Calculated properties

Compound  Symmetry  Case  Functional  Remark  Result
FeCo5Al3Si3  Imm2  -  DFT (r2SCAN)  doubtful  total magnetic moment per atom 0.2 μB/atom
α-tin  -  +6.75% shear deformation between [110] and [001]  HSE12s  -  density of states within about 0.2 eV of the Fermi energy 0.042 states/eV per atom
ordered Cd₀.₆Hg₀.₄Se  #160  -  PBEsol+D3(BJ)  -  atomic volume 28 Å³/atom
MgRh₂AgB  #123  -  DFT (PBEsol)  -  in-plane ρλ product 57.01 10⁻¹⁶ Ω m²; c-axis resistivity–mean free path product 43.55 10⁻¹⁶ Ω m²; VRH Poisson's ratio 0.325; longitudinal wave velocity of the polycrystalline aggregate 5.535 km/s; transverse wave speed cT in a polycrystalline solid 2.816 km/s; Debye temperature (elastic) 389.6 K